crystal  space group  system  method  remark  result
wurtzite gallium nitride  P6$_3$mc  $\mathrm{Li_{Ga}}$, charge -2, C3v symmetry, local vibrational mode: the 6th highest of 7, 2-fold degenerate, in a phonon gap  r²SCAN  its lab check passed, but had no case like this  isotope shift of the harmonic wavenumber (⁶Li in place of ⁷Li at the defect's Li) 8.0 cm-1
4H-silicon carbide  -  $\mathrm{P_{Si}}$–$\mathrm{Cl_{C}}$ center, 4H polytype, charge +2, Cs symmetry, local vibrational mode: the highest of 3, mostly of atoms other than the defect's P, in a phonon gap  r²SCAN  its lab check passed, but had no case like this  isotope shift of the harmonic wavenumber (¹³C in place of ¹²C at a C 1.80 Å from the defect's P) -18.5 cm-1
cubic yttrium oxide  -  $\mathrm{O_{i}}$–$\mathrm{Al_{Y}}$ center, charge -2, C1 symmetry, local vibrational mode: the 5th highest of 5  r²SCAN  its lab check passed, but had no case like this; may lie within the host's longitudinal optical band  isotope shift of the harmonic wavenumber (¹⁸O in place of ¹⁶O at the defect's O) -6.2 cm-1
zinc-blende gallium arsenide  F$\bar{4}$3m  $\mathrm{Vac_{Ga}}$–$\mathrm{O_{As}}$ center, charge 0, C3v symmetry, local vibrational mode: the only one, 2-fold degenerate  r²SCAN  a nearby empty level may soften the modes too much; another spin is lower in r2SCAN  isotope shift of the harmonic wavenumber (¹⁸O in place of ¹⁶O at the defect's O) -21.8 cm-1
HfZrO4  Pc  Al on Zr's site next to C on O's site, polar orthorhombic phase, Hf and Zr in alternate (001) planes, charge +3, at a 3-fold site of O, C1 symmetry, local vibrational mode: the 2nd highest of 3, an asymmetric O-C-O stretch  r²SCAN  its lab check passed, but had no case like this  isotope shift of the harmonic wavenumber (¹³C in place of ¹²C at the defect's C) -32.8 cm-1; isotope shift of the harmonic wavenumber (¹⁸O in place of ¹⁶O at an O 1.31 Å from the defect's C) -17.0 cm-1
bixbyite indium oxide  -  $\mathrm{Si_{In}}$–$\mathrm{F_{O}}$ center, charge +2, C1 symmetry, local vibrational mode: the 2nd highest of 5  r²SCAN  its lab check passed, but had no case like this  isotope shift of the harmonic wavenumber (³⁰Si in place of ²⁸Si at the defect's Si) -7.9 cm-1; isotope shift of the harmonic wavenumber (¹⁸O in place of ¹⁶O at an O 1.70 Å from the defect's Si) -5.8 cm-1
wurtzite ZnO  P63mc  Cu on Zn's site next to Si on Zn's site, charge +1, C1 symmetry, local vibrational mode: the 3rd highest of 6  r²SCAN  its lab check passed, but had no case like this  isotope shift of the harmonic wavenumber (³⁰Si in place of ²⁸Si at the defect's Si) -11.7 cm-1